Simulation summary

DFT-PBEsol predicts that complex of one Cu atom on an Al site and one Al vacancy in Cu2Al3 in #164 (remark: not checked against measurements; its lowest form is Cu vacancy plus 2 × Cu on Al's site) has a binding energy E_b (Cu vacancy and 2 × Cu on Al's site, positive = bound) of 0.37 eV.
TASK on r2SCAN geometries predicts that β-Ga2O3 (C2/m) with Zr on 8.33% of the Ga sites (3.2×10²¹ cm⁻³) (periodic array of neutral dopants, site beside 6 O, at the undoped r2SCAN lattice, no spin-orbit coupling) (remark: not checked against measurements; one dopant per cell can't show mixed charge states; dopant states pin the Fermi level, so the carrier count is an estimate) has a number of free electrons per dopant atom of 0.81.
ωB97M-V//r2SCAN+rVV10 predicts that benzotriazole adsorbed on Si0.5Ge0.5(100)-(2×1), with one H on each dimer atom (0.82 intact molecules per nm²) (remark: not checked against measurements; one random arrangement of the alloy) has an E_slab+ads − E_slab − E_ads,free of -0.51 eV.
LAK on r2SCAN geometries predicts that an O atom (bonded to 1 In and 2 Ga at 1.84 to 2.18 Å) in amorphous InGaZnO4 with a low mass density of 4.75 g cm⁻³ (undefected host, quenched structure no. 3) (remark: such values missed their lab check; a learned potential made the glass) has a ¹⁷O quadrupole coupling constant (C_Q) of 5.28 MHz.